Calculated properties

Compound & System & Functional & Length of the newly formed Si-H bond in the product [Å] \\
\hline
Si(111), with one H on each top Si atom & etch step (*Si)SiH(OH)2 + H2O(g) → *SiH + SiH(OH)3(g) (H2O breaking the last Si-Si back bond), 1.15 nm² cell & r2SCAN+rVV10 & 1.50 \\